WTeMo2O12 (P4), -2.25% biaxial strain in the (100) plane, other dimensions held / GGA-PBEsol (remark: doubtful) / mean electron effective mass 0.22 electron masses
ordered Ba0.5Sr0.5TiO3 (P4/mmm, #123), under uniaxial strain of -1% in the [001] direction / r²SCAN+D3(BJ) / volume 12.2 Å³ per atom